DFT results

monoclinic hafnium(IV) oxide, barium-for-hafnium substitution paired with a titanium-for-hafnium substitution, charge -3, spin 1/2, about C1 symmetry, nucleus: Hf with 7 O at 2.03 to 2.26 Å, 3.34 Å from the atom with the most spin by PBEsol on HSE06 geometries (remark: hardly checked against measurements for such a metal; the isotropic part lacks core polarization) => Hf-177 isotropic HFCC 5.38 MHz, ¹⁷⁷Hf anisotropic hyperfine parameter b (A∥ = a + 2b) 0.55 MHz